DFT results

With PBEsol, we obtain for Ga3In4Sb7 in No. 160 (R3m atomic arrangement with 43% mixed pairs) a formation enthalpy of -0.07 eV atom⁻¹.
Calculations on PbHfO3 in P4mm with r2SCAN (remark: doubtful) yield a formation enthalpy of -2.75 eV atom⁻¹.
Calculations on As6Ga7P in No. 146 with PET-MAD-S 1.6 (machine-learned potential) yield a formation enthalpy of -0.45 eV atom⁻¹.
With PBE, we obtain for ordered Si0.5Ge0.5 in No. 194 (remark: doubtful: it includes the strain energy of another functional's geometry) a formation enthalpy of 0.35 eV atom⁻¹.
With AM05, we obtain for GeSi3TaTi3 in No. 6 (remark: doubtful: it includes the strain energy of another functional's geometry) a formation enthalpy of -0.53 eV atom⁻¹.
With PBEsol, we obtain for BaHgO2 in No. 166 a formation enthalpy of -1.68 eV atom⁻¹.
When P2Zn3 (P42/nmc) is measured, the formation enthalpy is -38 kcal/mol, or -0.33 eV/atom (298 K). With LAK, we obtain for P2Zn3 in No. 224 (remark: doubtful: it includes the strain energy of another functional's geometry) a formation enthalpy of -0.12 eV atom⁻¹.
Calculations on B5In3N8 in No. 156 with PET-OMat-S (machine-learned potential) (remark: doubtful: it includes the strain energy of another functional's geometry) yield a formation enthalpy of 0.16 eV atom⁻¹.
Calculations on Co4Ir2MoW in No. 38 with PW91 (remark: doubtful: it includes the strain energy of another functional's geometry) yield a formation enthalpy of -0.15 eV atom⁻¹.
Calculations on As4I4P2Pb3 in No. 156 with SCAN (remark: doubtful: it includes the strain energy of another functional's geometry) yield a formation enthalpy of 0.17 eV atom⁻¹.
Calculations on BiO6Pb2Ta in No. 87 with LDA yield a formation enthalpy of -2.02 eV atom⁻¹.
With r2SCAN, we obtain for HgS5Sn4 in No. 139 (remark: doubtful: it includes the strain energy of another functional's geometry) a formation enthalpy of -0.33 eV atom⁻¹.
With LAK, we obtain for O6ReW in No. 123 (remark: doubtful: it includes the strain energy of another functional's geometry) a formation enthalpy of -2.04 eV atom⁻¹.
With PBEsol, we obtain for Ag2Co2MgMn in No. 11 a formation enthalpy of 0.19 eV atom⁻¹.
With LDA, we obtain for AuBiTe2 in P3m1 (remark: doubtful: it includes the strain energy of another functional's geometry) a formation enthalpy of 0.09 eV atom⁻¹.
With PBE, we obtain for O10Ta3V in No. 6 (remark: doubtful: it includes the strain energy of another functional's geometry) a formation enthalpy of -2.58 eV atom⁻¹.